- OSc<sub>4</sub>Y in Cmcm: r2SCAN density ρ 3.75 g/cm3, energy relative to competing phases 134 meV/atom, E<sub>coh</sub> 4.79 eV atom⁻¹, DOS at the Fermi level 0.89 per eV per atom
- GaMn<sub>7</sub>N<sub>2</sub> in P4/mmm: r2SCAN calculated energy gap 0.0 eV
- RhRuZr<sub>2</sub> in Fm-3m: r2SCAN average volume per atom 17 Å^3/atom
- BeCd<sub>4</sub>Mg<sub>8</sub>S<sub>16</sub>Zn<sub>3</sub> in I-4m2: r²SCANh average volume per atom 22 Å^3/atom
- ordered Ca<sub>3</sub>Mg<sub>0.875</sub>Zn<sub>0.125</sub>O<sub>4</sub> in Fmmm: r²SCAN0 calculated energy gap 6.8 eV
- Eu<sub>2</sub>Y (0001) in P6<sub>3</sub>/mmc: r²SCAN+rVV10 surface energy γ 0.6 J/m²
- Mg8Sc15NbO32 in R-3m: PBE0 calculated energy gap 2.4 eV
- IrY<sub>2</sub> in Pnma: r2SCAN bulk modulus B 75 GPa